Compound & Symmetry & System & Theory & Remark & Result \\
\hline
PtAl2 & Fm-3m & Co on Al's site & optB86b-vdW on r2SCAN geometries & not checked against measurements & solution energy of Co relative to bulk Co and bulk Al 1.79 eV \\
Zn_Al near the a-Al2O3/a-InGaZnO4 interface & - & distance to interface 2 = 4.9 Å, in a-Al2O3, O coordination number 5 & HISS & one site in one model; the same calculation in HSE06 missed its lab check & E_t − E_v (0/-1), a-InGaZnO4 1.79 eV \\